CuZn2GaS4 (I-4), temperature: 300, bands: hse06, carriers: holes, doping: 19 / r2SCAN's bands fitted to HSE06's (with spin-orbit coupling) / SOC-included HSE06 gap of the input bands: 2.46 eV